Compound	Method	Elastic stiffness constant C11 [GPa]	Elastic stiffness constant C12 [GPa]	Elastic stiffness constant C13 [GPa]	Elastic stiffness constant C22 [GPa]	Elastic stiffness constant C23 [GPa]	Elastic stiffness constant C33 [GPa]
alpha-CuI2O6	r²SCAN	82.4	22.9	33.1	31.0	33.7	92.5